DFT results

Within r2SCAN, Ga on Ge's site next to a vacancy of Ge in diamond-cubic Ge [Fd-3m] (at the measured lattice, charge -3, atom: Ga with 3 Ge at 2.42 to 2.43 Å, part of the defect) is found to have a ground-state Bader charge of Ga of 0.37 e.